DFT results

r2SCAN gives triclinic Cd8RbK3Cs4Sb4As4 in P1 a formation energy referenced to the P1 phases of CsRbCd2SbAs and CsKCd2SbAs of -0.159 meV per atom.